Nb3VO8 [Pm] | r2SCAN meta-GGA | mean distance from V to its 6 nearest neighbours: 2.048 Å | mean distance from Nb to its 6 nearest neighbours: 2.037 Å
VO2 [C2/m, No. 12] | r2SCAN meta-GGA | mean distance from V to its 6 nearest neighbours: 1.924 Å
NbV3S8 [Imm2] | r²SCAN+D3(BJ) | mean distance from V to its 6 nearest neighbours: 2.370 Å
NbV3O10 [P1, No. 1] | r2SCAN meta-GGA | mean distance from V to its 6 nearest neighbours: 1.918 Å
TaTiVSnS8 [P2/m, No. 10] | r²SCAN+D3(BJ) | mean distance from V to its 6 nearest neighbours: 2.442 Å | mean distance from Ti to its 6 nearest neighbours: 2.436 Å